According to r2SCAN meta-GGA, ZrSi2 (Cmcm) (face: (0 1 0), rich: Si) has a surface energy of the lowest termination of (010) at the Si-rich limit of 1.62 J/m² and a work function of the lowest termination of (010) at the Si-rich limit of 4.40 eV.